Au3BiSb2Sn6 (space group C2/m, #12) / WC (remark: doubtful: it includes the strain energy of another functional's geometry) / energy of mixing from AuSn2Sb and AuSn2Bi in the R-3m structure: 1.119 meV/atom
Au3Bi2SbSn6 (space group C2/m, #12) / r²SCAN+SOC (remark: doubtful: it includes the strain energy of another functional's geometry) / energy of mixing from AuSn2Sb and AuSn2Bi in the R-3m structure: 3.694 meV/atom